Simulation summary

- α-cristobalite SiO2(101) surface with 4.9 single silanol groups per nm², C atom (in C4H12N2Sn; bonded to 3 H and N; C-N 1.46 Å; one of 3 alike) of the adsorbed product of the step O-Sn(NMe2)3* + H → O-Sn(NMe2)2* + HNMe2 (earlier: Sn(NMe2)4 binds at O-H and loses NMe2 as HNMe2), 0.61 nm⁻² coverage: r2SCAN ΔSCF on r2SCAN+rVV10 geometries (remark: its lab check passed, but had no case like this; the product may have lower forms) binding energy Eb of the carbon 1s level with respect to the vacuum level of the surface without adsorbates (calibrated to one measured line) 291.37 eV